First-principles data

rev-vdW-DF2 predicts that Co(tmeda)Cl2 adsorbed on Si-terminated CoSi2(111) precovered with 6.1 I per nm² (1.49 nm² cell, tmeda: tetramethylethylenediamine) (remark: an adsorbed state may be short-lived) has a q_ads (Bader) of 0.06 e, an adsorption-induced work function change of -0.91 eV and a top harmonic vibrational frequency of the adsorbed species of 3066 cm⁻¹.
rev-vdW-DF2 predicts that atomic H on Me-amd/Rh(111) (2.5 Me-amd per nm²) (1.57 nm² cell, Me-amd: N,N'-dimethylacetamidinate) has a q_ads (Bader) of -0.19 e, an adsorption-induced work function change of 0.01 eV and a top harmonic vibrational frequency of the adsorbed species of 1083 cm⁻¹.
r²SCAN+rVV10 predicts that atomic N adsorbed on Co(0001), with a full layer of H in fcc hollows (coverage 1.19 per nm²) (remark: at best metastable, as a reacted form is lower in r2SCAN+rVV10) has an adsorbate net charge from Bader analysis of -0.78 e, a work function change upon adsorption of 0.22 eV and a magnitude of the net Hirshfeld spin moment on the adsorbate of 0.06 Bohr magnetons.
rev-vdW-DF2 gives MoO2Br2 adsorbed on Si-terminated tetragonal MoSi2(112) precovered with 19.4 Mo per nm² (1.24 nm² cell) (remark: the surface itself rearranges; an adsorbed state may be short-lived; it may split as it lands) a q_ads (Bader) of -2.34 e, an adsorption-induced work function change of 0.42 eV and a top harmonic vibrational frequency of the adsorbed species of 555 cm⁻¹.
rev-vdW-DF2 gives Al(N(CH3)2)(acac) adsorbed on Al-terminated NiAl(100) (acac: acetylacetonate) a q_ads (Bader) of -2.39 e, a work-function difference between the surface with and without the adsorbate, one adsorbate per 1.49 nm² of -0.29 eV and a top harmonic vibrational frequency of the adsorbed species of 3033 cm⁻¹.
rev-vdW-DF2 gives OH adsorbed on Mo(110) precovered with 7.1 CO per nm² (1.12 nm² cell) a q_ads (Bader) of -0.57 e, an adsorption-induced work function change of -0.28 eV and a top harmonic vibrational frequency of the adsorbed species of 3541 cm⁻¹.
rev-vdW-DF2 predicts that SiH3Cl adsorbed on Si-terminated MnP-type RhSi(011) (axes b < a < c) precovered with 4.4 CH2CHCH2 per nm² (1.58 nm² cell) (remark: an adsorbed state may be short-lived) has a q_ads (Bader) of -0.01 e, an adsorption-induced work function change of 0.03 eV and a top harmonic vibrational frequency of the adsorbed species of 2210 cm⁻¹.
r²SCAN+rVV10 gives aniline adsorbed on fluorinated MgO(111), with 13.1 bridging F per nm² (coverage 1.09 per nm², intact) an adsorbate net charge from Bader analysis of 0.04 e and an adsorbate-induced shift of the vacuum level of 0.31 eV.
rev-vdW-DF2 predicts that CH3CH2I adsorbed on the Ir(111) surface with 3.1 preadsorbed acetylacetonate ligands per nm² (1.61 nm² cell, acac: acetylacetonate) (remark: the layer has a lower arrangement that the search missed; the search may have missed a lower arrangement of the layer) has a q_ads (Bader) of 0.01 e, an adsorption-induced work function change of 0.15 eV and a top harmonic vibrational frequency of the adsorbed species of 3075 cm⁻¹.
rev-vdW-DF2 gives Ru(chd)(CO)3 adsorbed on Ru(10-15) precovered with 5.9 O per nm² (1.69 nm² cell, chd: 1,3-cyclohexadiene) (remark: a ligand is bound by another atom than usual; the layer rearranges into a higher form than its reference, and a lower one may exist; an adsorbed state may be short-lived; the search may have missed a lower arrangement of the layer) a q_ads (Bader) of -0.62 e, an adsorption-induced work function change of -0.83 eV and a top harmonic vibrational frequency of the adsorbed species of 3106 cm⁻¹.
rev-vdW-DF2 predicts that BOC(CH3)(CHC(CH3)(O))/Pt(111) has a q_ads (Bader) of 0.43 e, a work-function difference between the surface with and without the adsorbate, one adsorbate per 1.29 nm² of -0.92 eV and a top harmonic vibrational frequency of the adsorbed species of 3062 cm⁻¹.
r²SCAN+rVV10 gives aniline adsorbed on GaAs(110), with one OH on each top Ga and one H on each top As (coverage 0.74 per nm², intact) (remark: the clean slab may have lower forms; a bond of the surface opens) an adsorbate net charge from Bader analysis of 0.01 e and an adsorbate-induced shift of the vacuum level of 0.14 eV.
rev-vdW-DF2 gives SiBrCl2 adsorbed on Si-terminated ZrSi2(021) (c < a < b) a q_ads (Bader) of -0.48 e, a work-function difference between the surface with and without the adsorbate, one adsorbate per 0.92 nm² of -0.02 eV and a top harmonic vibrational frequency of the adsorbed species of 528 cm⁻¹.
r²SCAN+rVV10 predicts that GaN(10-10) with one OH on each top Ga and one H on each top N, with adsorbed PH3 (coverage 1.01 per nm², intact) has an adsorbate net charge from Bader analysis of 0.02 e and an adsorbate-induced shift of the vacuum level of -0.20 eV.
r²SCAN+rVV10 gives SiH2(NHtBu)2 adsorbed on a free monolayer of WSe2 (coverage 0.66 per nm², intact) an adsorbate net charge from Bader analysis of -0.01 e and an adsorbate-induced shift of the vacuum level of -0.15 eV.
rev-vdW-DF2 predicts that Co(iPr-dad)2 adsorbed on Co/Si-terminated CoSi(100) precovered with 1.9 N(CH3)2 per nm² (1.56 nm² cell, iPr-dad: 1,4-diisopropyl-1,4-diazabutadiene) has a q_ads (Bader) of -0.38 e, an adsorption-induced work function change of -0.65 eV and a top harmonic vibrational frequency of the adsorbed species of 3105 cm⁻¹.